DFT results

La2 Mg1 Mo1 O6 (P2₁/c, monoclinic) | HSE | sizes of the largest moments within atomic spheres (Mo): 1.04 μB